Relaxed structures from a DFT study of a free-standing (001) film of 6 cation layers cut from polar orthorhombic (Pca21) Hf0.5Zr0.5O2; polar axis c, Hf and Zr in alternate planes, 1×2 cell, with 2 × (OH⁻ added on the positive face and H⁺ added on the negative face), doped with 1 N for O and 1 F for O per 53 Å² cell

They can include metastable forms, forms that only their symmetry keeps from distorting, and reference structures, such as a clean host or a free molecule. Many lattices were held, and may come from another functional. Learned potentials proposed many of the starting structures, and made any amorphous part.

A film (1 F, 4 H, 12 Hf, 1 N, 48 O and 12 Zr atoms), relaxed in r2SCAN+rVV10:
78
Lattice="5.0381 0 0 -0.0032 10.4978 0 0 0 30.5" pbc="T T F"
H 1.488 1.904 6.981
O 2.116 1.262 7.348
O 2.684 4.191 7.405
H 3.452 4.801 7.359
O 4.685 5.999 8.03
O 0.609 8.622 8.103
O 0.287 3.214 8.255
O 4.384 0.592 8.624
Zr 3.541 2.448 8.639
Hf 1.187 4.917 8.717
Hf 1.173 10.44 8.746
Zr 4.058 7.719 8.82
O 2.359 6.497 9.689
O 2.761 9.191 9.712
O 2.178 1.309 9.959
O 2.684 3.871 9.95
O 0.388 4.637 10.628
O 4.683 7.217 10.634
O 0.437 9.819 10.669
O 4.51 2.092 10.77
Hf 3.702 0.235 11.076
Zr 1.494 8.065 11.099
Zr 1.303 2.78 11.25
Hf 3.624 5.372 11.166
O 2.338 6.605 12.346
O 2.808 9.242 12.324
O 2.313 1.322 12.438
O 2.736 4.009 12.462
O 4.68 0.623 13.032
O 4.666 5.876 13.03
O 0.499 8.487 13.073
O 0.451 3.268 13.162
Zr 3.762 7.695 13.641
Zr 3.72 2.399 13.669
Hf 1.357 5.077 13.713
Hf 1.38 10.294 13.654
O 2.348 1.191 14.94
O 2.355 6.474 14.908
O 2.768 9.112 14.907
O 2.787 3.856 14.995
O 4.693 1.902 15.523
O 4.679 7.173 15.521
O 0.426 4.592 15.558
O 0.401 9.82 15.559
Hf 3.705 0.177 16.213
Zr 1.372 2.752 16.175
Hf 3.714 5.4 16.192
Zr 1.374 8.033 16.155
O 2.356 6.617 17.433
O 2.745 9.254 17.442
O 2.348 1.381 17.478
O 2.795 4.028 17.618
O 0.39 3.241 17.92
O 4.747 5.979 17.973
O 4.659 0.723 18.128
O 0.386 8.558 18.061
Hf 1.327 5.025 18.698
Zr 3.716 7.666 18.667
Hf 1.342 10.346 18.678
Zr 3.75 2.512 18.88
O 2.688 9.073 19.904
O 2.27 1.136 19.984
O 4.93 4.252 20.017
O 2.307 6.462 19.963
O 2.432 3.894 20.36
O 0.221 9.671 20.643
O 4.574 1.798 20.797
O 4.712 7.007 20.752
Hf 3.478 0.02 21.189
Zr 1.476 8.038 21.231
Hf 3.734 5.354 21.269
Zr 0.93 2.994 21.472
O 2.537 9.286 22.419
F 2.228 1.766 22.51
O 4.94 4.309 22.545
N 2.216 6.344 22.657
H 1.459 5.717 22.944
H 2.592 6.735 23.519

A film (1 F, 4 H, 12 Hf, 1 N, 48 O and 12 Zr atoms), relaxed in r2SCAN+rVV10:
78
Lattice="5.0381 0 0 -0.0032 10.4978 0 0 0 30.4" pbc="T T F"
H 1.48 1.945 7.02
O 2.108 1.302 7.385
O 2.678 4.228 7.441
H 3.445 4.839 7.395
O 4.678 6.038 8.065
O 0.605 8.66 8.145
O 0.279 3.253 8.289
O 4.376 0.629 8.654
Zr 3.534 2.486 8.675
Hf 1.18 4.956 8.753
Hf 1.166 10.481 8.783
Zr 4.05 7.758 8.854
O 2.352 6.537 9.719
O 2.755 9.231 9.752
O 2.171 1.347 9.998
O 2.676 3.909 9.987
O 0.381 4.675 10.664
O 4.676 7.256 10.669
O 0.429 9.861 10.706
O 4.504 2.13 10.803
Hf 3.695 0.275 11.116
Zr 1.485 8.107 11.133
Hf 3.615 5.41 11.2
Zr 1.296 2.819 11.287
O 2.329 6.645 12.371
O 2.8 9.284 12.365
O 2.307 1.362 12.481
O 2.728 4.048 12.5
O 4.675 0.664 13.074
O 4.656 5.918 13.062
O 0.493 8.531 13.112
O 0.44 3.305 13.196
Zr 3.713 2.437 13.712
Hf 1.343 5.115 13.746
Zr 3.75 7.738 13.671
Hf 1.373 10.336 13.699
O 2.349 6.515 14.92
O 2.345 1.23 14.989
O 2.778 3.891 15.035
O 2.764 9.155 14.956
O 4.674 7.216 15.545
O 4.69 1.943 15.574
O 0.42 4.625 15.593
O 0.395 9.867 15.607
Zr 1.37 2.789 16.222
Hf 3.697 5.442 16.211
Zr 1.364 8.072 16.189
Hf 3.705 0.224 16.269
O 2.357 6.66 17.42
O 2.353 1.428 17.529
O 2.754 9.3 17.504
O 2.778 4.072 17.668
O 0.376 3.271 17.973
O 4.748 6.027 17.963
O 0.408 8.601 18.115
O 4.668 0.76 18.218
Hf 1.276 5.047 18.736
Zr 3.714 7.696 18.663
Hf 1.361 10.384 18.746
Zr 3.734 2.588 18.946
O 2.305 6.51 19.885
O 2.344 1.162 20.026
O 2.757 9.068 20.017
O 4.852 4.352 20.06
O 2.358 3.975 20.458
O 4.724 7.066 20.705
O 0.333 9.751 20.694
O 4.582 1.875 20.861
Hf 3.625 0.072 21.13
Zr 1.466 7.909 21.221
Hf 3.606 5.483 21.367
Zr 0.816 3.189 21.6
O 2.323 6.617 22.451
O 4.732 4.408 22.635
F 1.94 1.931 22.71
N 2.602 9.521 22.712
H 2.025 10.17 23.246
H 3.036 8.89 23.38

A film (1 F, 4 H, 12 Hf, 1 N, 48 O and 12 Zr atoms), relaxed in r2SCAN+rVV10:
78
Lattice="5.0381 0 0 -0.0032 10.4978 0 0 0 30.5" pbc="T T F"
H 1.493 1.895 6.991
O 2.119 1.256 7.364
O 2.684 4.187 7.42
H 3.451 4.798 7.374
O 4.685 5.996 8.044
O 0.608 8.62 8.128
O 0.288 3.21 8.273
O 4.384 0.591 8.648
Zr 3.54 2.447 8.656
Hf 1.187 4.914 8.733
Zr 4.056 7.715 8.837
Hf 1.175 10.439 8.767
O 2.359 6.495 9.706
O 2.763 9.191 9.726
O 2.178 1.311 9.974
O 2.685 3.871 9.966
O 0.387 4.637 10.644
O 4.683 7.215 10.651
O 0.444 9.823 10.695
O 4.511 2.092 10.793
Hf 3.702 0.235 11.093
Zr 1.496 8.062 11.116
Hf 3.624 5.37 11.184
Zr 1.302 2.781 11.268
O 2.815 9.236 12.335
O 2.313 1.323 12.448
O 2.339 6.601 12.367
O 2.732 4.009 12.476
O 4.672 0.627 13.07
O 4.666 5.869 13.055
O 0.501 8.479 13.077
O 0.447 3.269 13.185
Zr 3.712 2.409 13.691
Hf 1.36 5.072 13.741
Zr 3.772 7.688 13.659
Hf 1.379 10.292 13.659
O 2.329 1.208 14.945
O 2.358 6.472 14.931
O 2.772 9.11 14.903
O 2.771 3.862 14.995
O 0.405 9.806 15.538
O 4.67 1.939 15.589
O 0.422 4.585 15.611
O 4.685 7.17 15.563
Hf 3.706 0.154 16.185
Zr 1.38 2.769 16.218
Hf 3.711 5.404 16.231
Zr 1.396 8.027 16.168
O 2.747 9.251 17.439
O 2.344 1.351 17.461
O 2.788 4.007 17.545
O 2.37 6.62 17.464
O 4.687 0.665 18.033
O 0.458 3.27 18.13
O 4.722 5.912 18.103
O 0.415 8.529 18.063
Zr 3.757 2.43 18.736
Zr 3.733 7.697 18.725
Hf 1.326 10.288 18.698
Hf 1.394 5.07 18.783
O 2.3 1.203 19.914
O 2.735 9.157 19.92
O 2.353 6.52 19.982
O 2.843 3.866 20.145
O 4.693 1.843 20.605
O 0.465 4.528 20.576
O 4.702 7.161 20.71
O 0.304 9.783 20.656
Zr 1.398 2.631 21.146
Hf 3.791 5.455 21.224
Hf 3.493 0.144 21.297
Zr 1.521 8.114 21.27
O 2.489 1.645 22.386
O 2.637 9.261 22.444
N 2.162 6.387 22.591
H 1.427 5.702 22.779
F 4.424 4.768 22.95
H 2.52 6.643 23.509

A film (1 F, 4 H, 12 Hf, 1 N, 48 O and 12 Zr atoms), relaxed in r2SCAN+rVV10:
78
Lattice="5.0381 0 0 -0.0032 10.4978 0 0 0 30.5" pbc="T T F"
H 1.522 1.875 7.001
O 2.147 1.236 7.375
O 2.711 4.168 7.43
H 3.479 4.779 7.385
O 4.712 5.978 8.059
O 0.633 8.604 8.13
O 0.315 3.192 8.288
O 4.412 0.573 8.665
Zr 3.567 2.429 8.668
Hf 1.216 4.897 8.746
Zr 4.085 7.699 8.849
Hf 1.202 10.419 8.778
O 2.387 6.479 9.719
O 2.788 9.17 9.744
O 2.206 1.29 9.985
O 2.714 3.853 9.976
O 0.418 4.617 10.655
O 4.714 7.199 10.662
O 0.467 9.797 10.7
O 4.537 2.073 10.813
Hf 3.732 0.214 11.105
Zr 1.522 8.046 11.134
Hf 3.655 5.354 11.195
Zr 1.335 2.762 11.278
O 2.367 6.586 12.378
O 2.837 9.223 12.361
O 2.342 1.296 12.46
O 2.767 3.99 12.486
O 4.713 0.594 13.069
O 4.697 5.861 13.052
O 0.528 8.47 13.114
O 0.488 3.25 13.19
Zr 3.753 2.378 13.688
Hf 1.387 5.063 13.74
Zr 3.791 7.674 13.676
Hf 1.417 10.275 13.692
O 2.385 6.458 14.945
O 2.385 1.174 14.952
O 2.823 3.843 15.02
O 2.801 9.086 14.954
O 4.732 1.872 15.526
O 0.449 4.584 15.571
O 4.717 7.162 15.551
O 0.462 9.798 15.649
Hf 3.748 0.16 16.231
Zr 1.401 2.75 16.179
Hf 3.74 5.388 16.24
Zr 1.403 7.989 16.213
O 2.391 1.358 17.458
O 2.381 6.608 17.467
O 2.796 9.222 17.501
O 2.796 4.022 17.655
O 0.396 3.225 17.895
O 4.767 5.997 17.994
O 4.696 0.703 18.131
O 0.406 8.554 18.26
Hf 1.419 10.366 18.613
Hf 1.316 5.001 18.755
Zr 3.689 7.627 18.783
Zr 3.801 2.51 18.905
O 2.178 1.178 19.961
O 4.886 4.187 19.986
O 2.276 6.435 19.971
O 2.574 9.119 20.075
O 2.407 3.847 20.418
O 4.691 6.878 20.741
O 4.557 1.692 20.751
Hf 3.746 5.189 21.324
Zr 1.31 7.989 21.255
O 0.05 9.536 21.252
Hf 3.288 0.192 21.387
Zr 1.016 2.768 21.535
O 2.215 1.528 22.513
O 4.907 4.127 22.533
F 2.35 6.341 22.485
N 2.432 9.149 22.829
H 3.072 8.565 23.359
H 1.875 9.673 23.499

A film (1 F, 4 H, 12 Hf, 1 N, 48 O and 12 Zr atoms), relaxed in r2SCAN+rVV10:
78
Lattice="5.0381 0 0 -0.0032 10.4978 0 0 0 30.6" pbc="T T F"
H 1.449 1.918 7.017
O 2.063 1.282 7.413
H 3.395 4.822 7.434
O 2.628 4.21 7.487
O 4.649 6.001 8.087
O 0.474 8.686 8.081
O 0.226 3.222 8.328
Zr 3.473 2.492 8.709
O 4.298 0.626 8.768
Hf 1.134 4.927 8.816
Hf 1.095 10.449 8.794
Zr 4.004 7.712 8.876
O 2.674 9.198 9.721
O 2.312 6.507 9.764
O 2.102 1.334 10.02
O 2.654 3.881 10.045
O 0.343 4.617 10.705
O 4.66 7.218 10.676
O 0.374 9.824 10.707
O 4.489 2.074 10.928
Hf 3.623 0.235 11.033
Zr 1.452 8.083 11.204
Hf 3.597 5.399 11.267
Zr 1.279 2.785 11.364
O 2.838 9.264 12.335
O 2.325 6.636 12.442
O 2.367 1.31 12.534
O 2.699 4.039 12.564
F 4.71 0.61 13.146
O 4.676 5.859 13.074
O 0.486 8.556 13.101
O 0.446 3.235 13.271
Zr 3.671 2.498 13.811
Hf 1.335 5.109 13.836
Zr 3.77 7.723 13.762
Hf 1.546 10.218 13.828
O 2.363 1.243 15.04
O 2.401 6.443 15.015
N 2.821 9.115 15.003
O 2.787 3.863 15.102
O 4.706 1.895 15.578
O 0.421 4.566 15.642
O 4.777 7.132 15.564
O 0.424 9.834 15.652
Hf 3.711 0.154 16.309
Zr 1.362 2.748 16.295
Hf 3.749 5.432 16.313
Zr 1.438 8.063 16.267
O 2.362 1.392 17.589
O 2.411 6.644 17.554
O 2.769 9.279 17.604
O 2.811 4.043 17.716
O 0.397 3.267 18.027
O 4.793 6.007 18.071
O 4.688 0.743 18.225
O 0.401 8.585 18.187
Hf 1.366 5.052 18.81
Zr 3.754 7.688 18.818
Hf 1.352 10.361 18.804
Zr 3.759 2.505 18.972
O 2.286 1.16 20.097
O 4.988 4.295 20.14
O 2.332 6.468 20.09
O 2.684 9.089 20.057
O 2.472 3.886 20.46
O 4.743 7.009 20.845
O 0.22 9.678 20.806
O 4.611 1.801 20.861
Hf 3.453 0.061 21.345
Hf 3.761 5.337 21.375
Zr 1.482 8.053 21.356
Zr 0.947 2.996 21.574
O 2.289 1.651 22.643
O 2.31 6.347 22.629
O 2.524 9.278 22.58
O 4.862 4.214 22.665
H 2.158 1.353 23.549
H 2.37 6.44 23.583

A film (1 F, 4 H, 12 Hf, 1 N, 48 O and 12 Zr atoms), relaxed in r2SCAN+rVV10:
78
Lattice="5.0381 0 0 -0.0032 10.4978 0 0 0 30.5" pbc="T T F"
H 1.397 1.921 6.994
O 2.04 1.275 7.33
H 3.379 4.798 7.32
O 2.613 4.19 7.364
O 4.598 6.023 8.073
O 0.611 8.602 8.055
O 0.202 3.235 8.158
O 4.342 0.564 8.492
Zr 3.494 2.411 8.585
Hf 1.113 4.91 8.669
Hf 1.127 10.425 8.72
Zr 4.062 7.779 8.857
O 2.303 6.494 9.691
O 2.71 9.179 9.748
O 2.604 3.849 9.893
O 2.142 1.277 9.954
O 0.317 4.621 10.585
O 0.335 9.75 10.591
O 4.502 2.057 10.66
O 4.66 7.179 10.662
Hf 3.535 5.35 11.037
Hf 3.656 0.245 11.096
Zr 1.46 8.052 11.136
Zr 1.256 2.773 11.245
O 2.763 4.01 12.393
O 2.411 6.594 12.372
O 2.746 9.271 12.359
O 2.298 1.356 12.457
O 4.692 0.619 12.971
F 4.711 5.874 13.034
O 0.411 3.333 13.099
O 0.464 8.464 13.065
Zr 3.708 2.437 13.716
Zr 3.71 7.78 13.707
Hf 1.348 10.325 13.691
Hf 1.521 4.978 13.813
O 2.361 6.515 14.935
O 2.751 9.11 14.939
O 2.373 1.155 14.971
N 2.802 3.854 15.002
O 4.764 1.858 15.496
O 4.693 7.156 15.489
O 0.375 9.782 15.546
O 0.415 4.591 15.563
Zr 1.409 2.77 16.209
Hf 3.71 5.379 16.223
Zr 1.358 8.02 16.205
Hf 3.727 0.198 16.255
O 2.381 1.397 17.517
O 2.367 6.629 17.476
O 2.746 9.267 17.475
O 2.808 4.046 17.692
O 0.39 3.277 17.953
O 4.773 6.008 18.001
O 4.694 0.742 18.132
O 0.382 8.582 18.087
Hf 1.334 5.043 18.745
Zr 3.726 7.666 18.719
Hf 1.361 10.36 18.713
Zr 3.77 2.525 18.912
O 2.287 1.154 20.012
O 2.324 6.47 20.012
O 2.68 9.086 19.955
O 4.956 4.279 20.074
O 2.448 3.891 20.418
O 0.217 9.674 20.706
O 4.608 1.795 20.798
O 4.735 7.002 20.764
Hf 3.45 0.056 21.255
Hf 3.744 5.342 21.311
Zr 1.471 8.052 21.263
Zr 0.933 2.998 21.523
O 2.519 9.274 22.486
O 2.276 1.641 22.57
O 4.85 4.226 22.604
O 2.295 6.359 22.556
H 2.139 1.319 23.466
H 2.368 6.478 23.506
